{"compound": "cubic ordered Hf0.5Ti0.5Zn", "space_group": "#225", "method": "r²SCAN", "avg. Bader charge (Hf) [e]": 1.10, "avg. Bader charge (Ti) [e]": 1.07, "avg. Bader charge (Zn) [e]": -1.08}
{"compound": "trigonal intermetallic Mn2Co4Zn3", "space_group": "#164", "method": "r²SCAN", "volume-normalized absorption cross section of a small nanosphere in water (400–700 nm) [μm²/μm³]": 15, "volume-normalized absorption cross section of a small nanosphere in water (700–1350 nm) [μm²/μm³]": 7.1}